r2SCAN meta-GGA predicts that the metal with the most spin at an O vacancy holding one H (charge 0; with one electron trapped on metals) in amorphous Ga-Zn mixed oxide with a molar Ga-to-Zn ratio of 1:5 (remark: not checked against measurements; a learned potential made the glass; this method's Ga and In couplings were 30 to 70% too small in two measured radicals; the isotropic part lacks core polarization; such forms are almost never the stable ones; some sites may ionize in a larger cell; some sites aren't minima in HSE06) has a ⟨A$_{iso}$(⁶⁹Ga)⟩ over 13 sites where that is Ga of 1849 MHz, a min. A$_{iso}$(⁶⁹Ga) of 13 sites where that is Ga of 806 MHz, a highest isotropic ⁶⁹Ga hyperfine coupling constant among 13 sites where that is Ga of 3368 MHz and a 1σ of the isotropic ⁶⁹Ga HFC over 13 sites where that metal is Ga of 754 MHz.
LAK on r2SCAN geometries gives a Ga atom (neighbours O at 1.81, 1.90, 1.91, 1.94 and 2.15 Å; nearest metal Ga at 2.94 Å; 3.14 Å from the defect) at an O vacancy holding one H (charge 0; as H on metal; the missing O was bonded to 2 Ga and 1 Zn; nearest metals Ga at 1.6 Å, Zn at 2.1 Å, Ga at 2.8 Å, Ga at 3.1 Å and Ga at 3.2 Å) in amorphous Ga-Zn oxide (Ga:Zn = 5:1) (remark: not checked against measurements; a learned potential made the glass; the isotropic part lacks core polarization; this form is never the stable one in HSE06) an isotropic hyperfine parameter for ⁶⁹Ga of 65.9 MHz, a principal value of A(⁶⁹Ga) with the smallest magnitude of 64.7 MHz, a ⁶⁹Ga hyperfine principal value (intermediate in magnitude) of 65.5 MHz and a principal ⁶⁹Ga hyperfine coupling constant of largest magnitude of 67.5 MHz.
HSE06 on r2SCAN geometries gives a Ga atom (neighbours O at 1.86, 1.89 and 1.91 Å; H at 2.09 Å; nearest metal Zn at 3.07 Å; 2.09 Å from the defect) with the most spin in its sphere at an O vacancy holding one H (charge 0; as H on metal; the missing O was bonded to 2 Ga and 2 Zn; nearest metals Ga at 1.8 Å, Ga at 2.1 Å, Zn at 2.5 Å, Zn at 2.9 Å and Zn at 2.9 Å) in amorphous multicomponent oxide with In, Ga and Zn cations in a mole ratio of 1:3:6 (remark: not checked against measurements; a learned potential made the glass; this method's Ga and In couplings were 30 to 70% too small in two measured radicals; the isotropic part lacks core polarization; this form is never the stable one in HSE06) an isotropic hyperfine parameter for ⁶⁹Ga of 1448 MHz, a principal value of A(⁶⁹Ga) with the smallest magnitude of 1393 MHz, a ⁶⁹Ga hyperfine principal value (intermediate in magnitude) of 1395 MHz and a principal ⁶⁹Ga hyperfine coupling constant of largest magnitude of 1554 MHz.
HSE06 on r2SCAN geometries gives a Ga atom (neighbours O at 1.88, 1.92, 1.99 and 2.00 Å; nearest metal Ga at 2.91 Å; 1.65 Å from the defect) with the most spin in its sphere at an O vacancy (charge +1; the missing O was bonded to 2 Ga and 1 Zn; nearest metals Ga at 1.6 Å, Zn at 1.8 Å, Ga at 3.1 Å, Zn at 3.3 Å and Ga at 3.5 Å) in amorphous Ga-Zn mixed oxide with a molar Ga-to-Zn ratio of 2:1 (remark: not checked against measurements; a learned potential made the glass; this method's Ga and In couplings were 30 to 70% too small in two measured radicals; the isotropic part lacks core polarization; this form is never the stable one in HSE06) an isotropic hyperfine parameter for ⁶⁹Ga of 2337 MHz, a principal value of A(⁶⁹Ga) with the smallest magnitude of 2283 MHz, a ⁶⁹Ga hyperfine principal value (intermediate in magnitude) of 2284 MHz and a principal ⁶⁹Ga hyperfine coupling constant of largest magnitude of 2445 MHz.
HSE06 on r2SCAN geometries gives a Ga atom (neighbours O at 1.81, 1.86, 1.87 and 1.89 Å; nearest metal Zn at 2.94 Å; 4.55 Å from the defect) at an O vacancy holding one H (charge 0; as H on metal; the missing O was bonded to 2 In and 1 Zn; nearest metals In at 2.1 Å, Zn at 2.5 Å, In at 2.5 Å, Zn at 2.6 Å and Zn at 3.7 Å) in amorphous InGaZnO4 of low density (4.75 g/cm³) (remark: not checked against measurements; a learned potential made the glass; this method's Ga and In couplings were 30 to 70% too small in two measured radicals; the isotropic part lacks core polarization; this form is never the stable one in HSE06) an isotropic hyperfine parameter for ⁶⁹Ga of 77.9 MHz, a principal value of A(⁶⁹Ga) with the smallest magnitude of 73.6 MHz, a ⁶⁹Ga hyperfine principal value (intermediate in magnitude) of 73.9 MHz and a principal ⁶⁹Ga hyperfine coupling constant of largest magnitude of 86.3 MHz.
HSE06 on r2SCAN geometries predicts that a Ga atom (neighbours O at 1.82, 1.83 and 1.86 Å; nearest metal Zn at 2.98 Å; 1.74 Å from the defect) with the most spin in its sphere at an O vacancy (charge +1; the missing O was bonded to 3 Ga and 1 Zn; nearest metals Ga at 1.7 Å, Ga at 1.9 Å, Ga at 2.3 Å, Zn at 2.4 Å and Ga at 3.1 Å) in amorphous Ga-Zn mixed oxide with a molar Ga-to-Zn ratio of 1:2 (remark: not checked against measurements; a learned potential made the glass; this method's Ga and In couplings were 30 to 70% too small in two measured radicals; the isotropic part lacks core polarization; this form is never the stable one in HSE06) has an isotropic hyperfine parameter for ⁶⁹Ga of 799 MHz, a principal value of A(⁶⁹Ga) with the smallest magnitude of 742 MHz, a ⁶⁹Ga hyperfine principal value (intermediate in magnitude) of 745 MHz and a principal ⁶⁹Ga hyperfine coupling constant of largest magnitude of 910 MHz.
r2SCAN meta-GGA gives a Ga atom (neighbours O at 1.83, 1.84, 1.85 and 1.86 Å; nearest metal Ga at 2.99 Å; 4.79 Å from the defect) at an O vacancy holding one H (charge 0; as H on metal; the missing O was bonded to 1 Ga and 3 Zn; nearest metals Zn at 1.8 Å, Ga at 1.9 Å, Zn at 1.9 Å, Zn at 2.0 Å and Zn at 3.7 Å) in amorphous Ga-Zn mixed oxide with a molar Ga-to-Zn ratio of 1:1 (remark: not checked against measurements; a learned potential made the glass; it may ionize in a larger cell; this method's Ga and In couplings were 30 to 70% too small in two measured radicals; the isotropic part lacks core polarization; this form is never the stable one in HSE06) an isotropic hyperfine parameter for ⁶⁹Ga of 83.7 MHz, a principal value of A(⁶⁹Ga) with the smallest magnitude of 81.2 MHz, a ⁶⁹Ga hyperfine principal value (intermediate in magnitude) of 81.6 MHz and a principal ⁶⁹Ga hyperfine coupling constant of largest magnitude of 88.3 MHz.
LAK on r2SCAN geometries predicts that a Ga atom (neighbours O at 1.85, 1.87 and 1.89 Å; nearest metal Zn at 2.89 Å; 1.78 Å from the defect) with the most spin in its sphere at an O vacancy with one H 3.6 Å away (charge 0; as H on metal; the missing O was bonded to 3 In and 1 Ga; the metals nearest to the vacant site are Zn at 1.7 Å, Ga at 1.8 Å, In at 2.5 Å, Zn at 2.9 Å and Zn at 3.5 Å) in amorphous multicomponent oxide with In, Ga and Zn cations in a mole ratio of 3:1:2 (remark: not checked against measurements; a learned potential made the glass; the isotropic part lacks core polarization; this form is never the stable one in HSE06) has an isotropic hyperfine parameter for ⁶⁹Ga of 1592 MHz, a principal value of A(⁶⁹Ga) with the smallest magnitude of 1525 MHz, a ⁶⁹Ga hyperfine principal value (intermediate in magnitude) of 1527 MHz and a principal ⁶⁹Ga hyperfine coupling constant of largest magnitude of 1726 MHz.
LAK on r2SCAN geometries predicts that a Ga atom (neighbours O at 1.82, 1.85 and 1.93 Å; nearest metal Ga at 2.61 Å; 3.27 Å from the defect) with the most spin in its sphere at an O vacancy holding one H (charge 0; as H on metal; the missing O was bonded to 3 Ga; nearest metals Ga at 1.5 Å, Ga at 2.0 Å, Ga at 3.0 Å, Ga at 3.2 Å and Ga at 3.3 Å) in am-Ga$_{2}$O$_{3}$ (remark: not checked against measurements; a learned potential made the glass; the isotropic part lacks core polarization; this form is never the stable one in HSE06) has an isotropic hyperfine parameter for ⁶⁹Ga of 2059 MHz, a principal value of A(⁶⁹Ga) with the smallest magnitude of 1985 MHz, a ⁶⁹Ga hyperfine principal value (intermediate in magnitude) of 1988 MHz and a principal ⁶⁹Ga hyperfine coupling constant of largest magnitude of 2202 MHz.
r2SCAN meta-GGA predicts that a Ga atom (neighbours O at 1.85, 1.85, 1.87 and 1.90 Å; nearest metal In at 2.97 Å; 3.08 Å from the defect) at an O vacancy holding one H (charge 0; as H on metal; the missing O was bonded to 3 Ga; nearest metals Ga at 1.6 Å, Ga at 2.2 Å, Ga at 2.6 Å, Ga at 2.8 Å and Ga at 3.1 Å) in amorphous In-Ga mixed oxide with a molar In-to-Ga ratio of 1:2 (remark: not checked against measurements; a learned potential made the glass; this method's Ga and In couplings were 30 to 70% too small in two measured radicals; the isotropic part lacks core polarization; this form is never the stable one in HSE06) has an isotropic hyperfine parameter for ⁶⁹Ga of 19.0 MHz, a principal value of A(⁶⁹Ga) with the smallest magnitude of 17.8 MHz, a ⁶⁹Ga hyperfine principal value (intermediate in magnitude) of 18.1 MHz and a principal ⁶⁹Ga hyperfine coupling constant of largest magnitude of 21.1 MHz.
LAK on r2SCAN geometries predicts that a Ga atom (neighbours O at 1.82, 1.86 and 2.00 Å; nearest metal Zn at 2.55 Å; 1.9 Å from the defect) with the most spin in its sphere at an O vacancy holding one H (charge 0; as H on metal; the missing O was bonded to 1 In, 1 Ga and 2 Zn; nearest metals Zn at 1.9 Å, Ga at 1.9 Å, Zn at 2.4 Å, In at 2.4 Å and Ga at 2.6 Å) in amorphous multicomponent oxide with In, Ga and Zn cations in a mole ratio of 3:2:1 (remark: not checked against measurements; a learned potential made the glass; the isotropic part lacks core polarization; this form is never the stable one in HSE06) has an isotropic hyperfine parameter for ⁶⁹Ga of 1956 MHz, a principal value of A(⁶⁹Ga) with the smallest magnitude of 1871 MHz, a ⁶⁹Ga hyperfine principal value (intermediate in magnitude) of 1875 MHz and a principal ⁶⁹Ga hyperfine coupling constant of largest magnitude of 2122 MHz.
HSE06 on r2SCAN geometries gives a Ga atom (neighbours O at 1.97, 1.97, 2.00 and 2.16 Å; nearest metal Zn at 2.93 Å; 1.99 Å from the defect) with the most spin in its sphere at an O vacancy holding one H (charge 0; as H on metal; the missing O was bonded to 1 In, 1 Ga and 1 Zn; nearest metals Zn at 1.7 Å, Ga at 2.0 Å, In at 2.6 Å, Ga at 3.1 Å and Ga at 3.3 Å) in amorphous multicomponent oxide with In, Ga and Zn cations in a mole ratio of 1:2:1 (remark: not checked against measurements; a learned potential made the glass; it may ionize in a larger cell; this method's Ga and In couplings were 30 to 70% too small in two measured radicals; the isotropic part lacks core polarization; this form is never the stable one in HSE06) an isotropic hyperfine parameter for ⁶⁹Ga of 3299 MHz, a principal value of A(⁶⁹Ga) with the smallest magnitude of 3235 MHz, a ⁶⁹Ga hyperfine principal value (intermediate in magnitude) of 3236 MHz and a principal ⁶⁹Ga hyperfine coupling constant of largest magnitude of 3426 MHz.